MgAl2TiO6 (space group R3), -2.4% uniaxial strain along [0001] by r2SCAN -> theoretical band gap 3.85 eV